Computed values

Compound	System	Theory	Remark	Result
c-boron nitride	O incorporated on the N sublattice paired with a B vacancy defect, charge -1, spin 1/2, about Cs symmetry, nucleus: N with 4 B at 1.56 to 1.59 Å, 2.44 Å from the atom with the most spin	r²SCAN on HSE06 geometries	in a test radical the isotropic part was over 25% off the all-electron value	isotropic ¹⁴N hyperfine coupling a 7.50 MHz; axial ¹⁴N hyperfine coupling b (A∥ = a + 2b) 2.34 MHz
the reaction NH3* + I* → NH2* + HI* on Si-terminated HfSi(210) (axes b < c < a)	-	harmonic transition-state theory on rev-vdW-DF2	this method missed its lab check on barriers; a lower minimum lies just before the saddle	log10 of the forward rate constant in s⁻¹ (200 °C, per site at unit coverages) -3.9; log10 of the forward rate constant in s⁻¹ (300 °C, per site at unit coverages) -0.9; log10 of the forward rate constant in s⁻¹ (400 °C, per site at unit coverages) 1.1